| Crystal | Space group | Theory | Remark | Highest optical phonon frequency at Γ [cm⁻¹] |
|---|---|---|---|---|
| MgZn3O4 | P3m1 | r2SCAN+D3(BJ)-ATM | without LO-TO splitting | 608 |